Simulation summary

AlGa4N5 (I4/m)
functional: PET-OMAD-S+D3(BJ) (machine-learned potential)
G_Hill: 166.5 GPa
VRH Young's modulus: 408.0 GPa
c11: 429.9 GPa
c12: 138.2 GPa
c13: 176.0 GPa
c33: 386.8 GPa

AlB2-type VB2 (P6/mmm), +3% uniaxial strain along [0001]
functional: N12
minimum optical phonon frequency ω_min at the Γ point (imaginary modes negative): 480.2 cm⁻¹

Nb4TaTi3Si4 (C2/m)
functional: OFR2
remark: doubtful: it includes the strain energy of another functional's geometry
alloy formation enthalpy from the I4/mmm parent compounds NbTiSi and NbTaSi: -6.973 meV per atom

Co7Ga (Fm-3m)
functional: DFT-PBEsol
c44: 125.7 GPa
maximum local spin moment: 1.525 μB
ν_H: 0.330
polycrystalline longitudinal sound velocity: 5.987 km s⁻¹
v_t (polycrystal): 3.013 km s⁻¹
Θ_D (elastic): 456.6 K

FeRh2In (P4/mmm)
functional: AM05
computed energy band gap: 0.0 eV

Cd₂Hg₂Se₅Zn (Cm), +0.75% isotropic strain within the (001) plane
functional: DFT-r2SCAN
remark: without LO-TO splitting
ω_max(Γ): 204 cm⁻¹

Al₆As₅Sb (P4̄m2)
functional: TM
remark: doubtful
hole eff. mass (directional harmonic avg.): 0.300 m_0

GaO₂SY (P4mm)
functional: PET-OMAD-S (machine-learned potential)
cell volume per atom: 15 Å³/atom

CoGeIrTi (I4̄m2), [001] axis strained uniaxially by +1%
functional: SG4
computed energy band gap: 0.0 eV

BeCd₃Se₂Te₂ (Cmm2)
functional: DFT-r2SCAN
mass per unit volume: 5.534 g/cc
average nearest-neighbor distance: 2.488 Å
a: 8.583 Å
unit-cell parameter b: 8.727 Å
c: 6.084 Å
Be-site bond length averaged over the 4 nearest neighbours: 2.388 Å

Lu2Sc2InN5 (R3m)
functional: vdW-DF2
heat of formation: -1.4 eV atom⁻¹

PbS₄Sr₂ (P2₁/m)
functional: TM
hole eff. mass (directional harmonic avg.): 0.494 m_0

BrCa₂Sb (R3̄m)
functional: DFT-PBEsol
cell volume per atom: 31 Å³/atom

H₆PdRb₂ (Fm3̄m)
functional: DFT-HSE06
computed energy band gap: 4.5 eV

CaSeSrTe (R3m)
functional: WC
computed energy band gap: 1.8 eV

Pd₂Ta₅ (I4/mmm)
functional: DFT-HSE06
minimum optical phonon frequency ω_min at the Γ point (imaginary modes negative): 64.68 cm⁻¹